First-principles data

Within r2SCAN, BaBiO2(NO3) (Cm) is found to have a density ρ of 5.49 g/cc, a ΔE vs. competing phases of -20 meV/atom and an atomization energy per atom of 4.40 eV/atom.